First-principles data

In5AlP6 (space group Cm)
functional: BLYP
formation enthalpy: -0.38 eV/atom

TaWB4 (space group P-6m2)
functional: DFT (PBE)
formation enthalpy: -0.49 eV/atom

Ba2HfTiSe6 (space group P-3m1), +3% uniaxial strain along [0001], other dimensions held
functional: DFT (PBEsol)
computed E_gap: 0.00 eV

molybdenum phosphide (space group P-6m2), -1.2% biaxial strain in the (0001) plane
functional: optB88-vdW
electronic DOS in a window of about ±0.2 eV centered on the Fermi energy: 0.387 states/eV per atom
mean magnitude of the group velocity on the Fermi surface: 6.190 10⁵ m/s
mean biaxial stress (tension positive): -4.437 GPa